{"formula": "LaPd5Ag2", "sg": "I4/mmm", "xc": "r2SCAN", "principal component of the electric field gradient at the lanthanum site [×10²¹ V/m²]": 1.23, "η_Q(La)": 0.00, "absolute value of the nuclear quadrupole coupling constant of lanthanum [MHz]": 6.15, "highest La NQR frequency [MHz]": 1.32, "principal component of the electric field gradient at the silver site [×10²¹ V/m²]": -1.22, "η_Q(Ag)": 0.00}
{"formula": "RbAgLaBr5", "sg": "C2/c", "xc": "r2SCAN+rVV10", "principal component of the electric field gradient at the rubidium site [×10²¹ V/m²]": 3.23, "η_Q(Rb)": 0.99, "absolute value of the nuclear quadrupole coupling constant of rubidium [MHz]": 10.4, "highest Rb NQR frequency [MHz]": 6.00, "principal component of the electric field gradient at the silver site [×10²¹ V/m²]": -3.17, "η_Q(Ag)": 0.60}